Calculated properties

With r²SCAN+SOC, we obtain for InAl3Sb3As (P1) (remark: doubtful: it includes the strain energy of another functional's geometry) an enthalpy of formation of -0.31 eV/atom.
With DFT-LDA, we obtain for KBr3 (potassium bromide) (R-3m) (remark: doubtful: it includes the strain energy of another functional's geometry) an enthalpy of formation of -1.14 eV/atom.
Calculations on Ni2Si (nickel silicide) (P4/nmm) with MACE-MPA-0 (machine-learned potential) yield an enthalpy of formation of -0.48 eV/atom. When Ni2Si (Pnma) is measured, the formation enthalpy is -33.5 kcal/mol (298 K).
Calculations on Ti3MoC4 (titanium molybdenum carbide) (C2/m) with GGA-PBEsol yield an enthalpy of formation of -0.76 eV/atom.
Calculations on MgCdZn2O4 (magnesium cadmium zinc oxide) (I-4m2) with HSE yield an enthalpy of formation of -1.59 eV/atom.
With HSE, we obtain for Cu4Zr4SiGe3As4 (I-42m) (remark: doubtful: it includes the strain energy of another functional's geometry) an enthalpy of formation of -0.72 eV/atom.
Calculations on intermetallic InYGa (P-62m) with WC (remark: doubtful: it includes the strain energy of another functional's geometry) yield an enthalpy of formation of -0.56 eV/atom.
With HSE, we obtain for K2LiGaAs2 (Cmce) (remark: doubtful: it includes the strain energy of another functional's geometry) an enthalpy of formation of -0.67 eV/atom.
Calculations on intermetallic CaSc4Pd5 (P4/mmm) with r²SCAN yield an enthalpy of formation of -0.90 eV/atom.
Calculations on Al4P3As (P3m1) with MS-PBEl (remark: doubtful: it includes the strain energy of another functional's geometry) yield an enthalpy of formation of -0.66 eV/atom.
Calculations on Sr2SiGeS6 (Fm-3m) with DFT-LDA yield an enthalpy of formation of -1.13 eV/atom.
Calculations on Ag2In2GaSn3 (C222) with GGA-PBEsol yield an enthalpy of formation of 0.06 eV/atom.
Calculations on intermetallic Co2Ni2IrAl5 (C2/m) with OFR2 (remark: doubtful: it includes the strain energy of another functional's geometry) yield an enthalpy of formation of -0.68 eV/atom.
Calculations on Sn2Pb6TeS3Se4 (Cm) with SevenNet-0 (machine-learned potential) yield an enthalpy of formation of -0.50 eV/atom.
Calculations on intermetallic IrNiPd4 (Amm2) with PET-OMat-S (machine-learned potential) yield an enthalpy of formation of 0.11 eV/atom.
Calculations on Y3La3P2As4 (C2) with HSE (remark: doubtful: it includes the strain energy of another functional's geometry) yield an enthalpy of formation of -1.80 eV/atom.